Simulation summary

bare β-Si₃N₄ (0001) surface, C atom (bonded to 3 H and C; 4.3 Å above the adsorbate-free surface's top heavy atom; one of 2 alike) of intact adsorbed SiH3(NiPr2), adsorbate coverage of 0.67 per nm²
functional: r2SCAN+rVV10
remark: the surface is metastable, as it has a lower form; at best metastable, as a reacted form is lower
length of the C–H bond: 1.09 Å
internuclear distance of the carbon-carbon bond: 1.53 Å

MeOH adsorbed on Si(100)-(2×1), with one Br on each dimer atom, molecular adsorption, coverage 0.85 nm⁻²
functional: r2SCAN+rVV10
smallest interatomic distance between non-bonded adsorbate H and surface Br atoms: 2.86 Å
largest Δd(C-H) on adsorption: 0.008 Å
largest Δd(O-H) on adsorption: 0.003 Å
largest Δd(C-O) on adsorption: 0.000 Å

cleavage of SiH₂I₂* into SiHI₂* and H* on CsCl-structured RuSi(110) with Ru/Si termination and 7.2 preadsorbed Cl per nm², periodic surface cell of 0.97 square nanometres
functional: optB88-vdW//rev-vdW-DF2
remark: the same calculation in rev-vdW-DF2 missed its lab check on clean surfaces' barriers; the layer rearranges into a higher form than its reference, and a lower one may exist; an adsorbed state may be short-lived; the surface itself rearranges
barrier height from the adsorbed reactant to the transition state: 1.10 eV

amorphous In-Zn oxide (In:Zn = 1:3), O atom (bonded to 4 Zn at 1.90 to 2.05 Å), defect-free, quenched sample 7
functional: DFT (r2SCAN)
remark: such values missed their lab check; a learned potential made the glass
nuclear quadrupole coupling constant C_Q of ¹⁷O: 1.61 MHz
asymmetry parameter of the nuclear quadrupole interaction: 0.85